DFT results

compound	symmetry	functional	formation energy [eV/atom]
Heusler SnHfRu$_{2}$	Fm-3m	AM05	-0.6